DFT results

At the r²SCAN+rVV10 level, the etch step (*Si)SiH2Cl + HF(g) + H2O(g) → *SiH + H2O(g) + SiH2ClF(g) (HF breaking the last Si-Si back bond, with H2O as the proton's relay) on Si(111) with a single hydrogen atom chemisorbed on each first-layer silicon atom (1.15 nm² surface cell) (remark: this method missed its lab check on barriers) shows an activation barrier relative to the adsorbed reactants of 1.04 eV, a transition-state energy relative to the separated reactants of 0.31 eV, an energy barrier for the back reaction from the adsorbed product complex of 1.82 eV and a ΔE_overall (maximum of later-state minus earlier-state energy, incl. desorption) of 1.04 eV.

According to HSE06-D3(BJ)//r²SCAN+rVV10, the reaction benzaldehyde → C7H6O(CH3)* (in which the surface's Si-C bond parts, with what it took from the surface in brackets) on methylated amorphous SiO2 (a model of SiOCH), with 2.8 Si-CH3 and 1.4 OH per nm² (1.45 nm² cell) (remark: r2SCAN+rVV10 missed its lab check on barriers; a lower, reacted state exists; one patch of a glass that a learned potential made; the slab may have a lower form) has an activation energy from the adsorbed state of 3.11 eV.